Calculated properties

zb-AlN:B with B on 25% of cation sites (fully relaxed, single Al<sub>36</sub>B<sub>12</sub>N<sub>48</sub> SQS) was studied in DFT (PBEsol) (remark: not checked against measurements), where its total energy relative to the wurtzite structure equals 76.0 meV per formula unit.

an orthorhombic (Pca2_1) ZrO<sub>2</sub>(001) ferroelectric capacitor with Ti-terminated TiN(111) electrodes at zero bias (thickness: 8 cation planes, electrodes: TiN (B1) strained to the film, model: abrupt single-domain, P reference: cubic fluorite) was studied in spin-polarized r2SCAN+rVV10 on geometries relaxed without spin (remark: the same calculation in HSE06 missed its lab check; a band edge is near the Fermi level in r2SCAN+rVV10, so carriers may spill into the film), where its conduction-band offset from the electrode Fermi level (P away from the interface) equals 0.81 eV, its electron Schottky barrier height with polarization pointing toward the interface equals 0.24 eV, its E<sub>F</sub> − E<sub>V</sub> at the interface that the polarisation points away from equals 3.63 eV and its E<sub>F</sub> − E<sub>V</sub> at the interface that the polarisation points towards equals 4.20 eV.

gaseous HfMeCl (name: chloro(methyl)hafnium) was studied in ωB97M-V//ωB97X-D3(BJ), where its Hf-centred 5d character of the orbital holding the additional electron in the structurally relaxed anion equals 90 %, its weight of the relaxed anion's excess-electron orbital outside the span of the occupied free-atom shells equals 6 % and its r<sub>rms</sub> of the extra electron's orbital in the relaxed anion equals 1.6 Å.

Within r2SCAN on r2SCAN+rVV10 geometries, the adsorbed product of the step OH* + aniline → NHPh* + H2O on hydroxylated alpha-phase Al<sub>2</sub>O<sub>3</sub> (0001) with 15.3 × 10¹⁴ bridging OH groups per cm² (coverage 0.73 × 10¹⁴ cm⁻²) (remark: the product may have lower forms) is found to have an adsorption-induced vacuum level shift ΔE<sub>vac</sub> (relative to the surface without adsorbate) of 0.34 eV.

The reaction Hacac → acac* + H* (by O-H scission; Hacac = acetylacetone (enol)) on Pt(111) (clean surface) (supercell area of 1.07 nm²) was studied in optB88-vdW//r2SCAN+rVV10 (remark: r2SCAN+rVV10 missed its lab check on barriers; its electronic state is in doubt), where its activation barrier relative to the adsorbed state equals 0.62 eV and its E<sub>TS</sub> relative to the separated reactants equals -0.50 eV.

The initial uptake of HfCl4 after the inhibitor HCOOH (100 Pa; a full layer wherever it stays) on clean W(110) vs. a-Si<sub>3</sub>N<sub>4</sub> bearing 4.3 NH<sub>2</sub>/nm² and 4.3 NH/nm² (10 Pa precursor partial pressure) was studied in transition-state theory on r2SCAN+rVV10 (no better than guessing on published processes) (remark: this method missed its lab check on sticking probabilities; first steps on ideal surfaces, not a film's selectivity; one patch of a glass that a learned potential made; the limits are for a further step that takes 1 s or no time; the slab has a lower form; this approach missed its lab check on selectivity; uptake on Si3N4 may be too high; uptake on W(110) may be too high), where its lower bound on log10 of the ratio of uptake rates, W(110) to Si<sub>3</sub>N<sub>4</sub>, at 250 °C equals -8.2 and its upper bound for the uptake rate on W(110) relative to that on Si<sub>3</sub>N<sub>4</sub>, as log10, at 250 °C equals 6.2.

cyclo[C(CHCH<sub>2</sub>)CHCHCHCHCH]_ads → cyclo[C(CHCH)CHCHCHCHCH]_ads + H_ads at the ruthenium (10-15) surface was studied in rev-vdW-DF2 (remark: not checked against measurements), where its reaction energy with each species adsorbed separately equals -0.14 eV.

Within r2SCAN+rVV10, the etch step (*O)3SiH + H2O(g) → (*O)3Si(OH) + H2(g) (H2O replacing H) on α-cristobalite SiO2(101) with 4.9 Si-H per nm² (in-plane cell area of 1.63 nm²) is found to have a Si-O distance at the transition state (a bond that the reaction forms) of 1.84 Å, a H-H distance at the transition state (a bond that the reaction forms) of 1.13 Å, a scissile O–H bond length in the transition structure of 1.13 Å, a scissile Si–H bond length in the transition structure of 1.69 Å and a lower bound on the imaginary frequency of the transition state of 1162 1/cm.

Within LAK + Boltzmann transport, face-centered cubic Ir(110) coated with a thin melt-quenched Al<sub>2</sub>O<sub>3</sub> film (layer with 52 atoms nm⁻², mean of 2 structures, cell cross-section 125 Å²) (remark: the same calculation in r2SCAN missed its lab check; a learned potential made the layer) is found to have a fraction of drift momentum lost in surface scattering, 1 - p (0 if specular) of 0.740, a resistivity size-effect coefficient per surface, Δρ × t, thick-film limit, average over current directions of 5.24 μΩ cm nm, an excess resistivity × film thickness per surface, thick-film limit, for current flow along [1-10] of 4.02 μΩ cm nm and an excess resistivity × film thickness per surface, thick-film limit, for current flow along [001] of 6.46 μΩ cm nm.

C on Si's site next to P on Si's site in β-Si3N4 (P63/m) (charge +1, Cs symmetry, local vibrational mode: the 2nd highest of 5) was studied in r2SCAN meta-GGA, where its ν<sub>harm</sub> equals 1248 1/cm, its harmonic vibrational wavenumber after ¹²C → ¹³C isotopic substitution of the defect's C equals 1237 1/cm and its harmonic LVM frequency for ¹⁵N instead of ¹⁴N at one nitrogen located 1.54 Å from the defect phosphorus equals 1219 1/cm.

Within HSE06 hybrid DFT, an O atom (bonded to 2 Si at 1.60 to 1.62 Å with an angle of 116°; 2.6 Å from the defect's centre; 4.1 Å into the amorphous Si2N2O from the interface) at a Si dangling bond (backed by two N and one O) with added OH (charge 0; 3.9 Å into the amorphous Si2N2O from the interface) in a stack of Si<sub>2</sub>N<sub>2</sub>O/Si(001) (remark: one small model of the interface) is found to have a q_O (IAO, ground state) of -0.89 e.

the gas-phase dissociation GeH2Et → GeH2 + C2H5 was studied in ωB97M-V//ωB97X-D3(BJ) (remark: not checked against measurements), where its ΔE<sub>diss</sub>(0 K) equals 1.93 eV.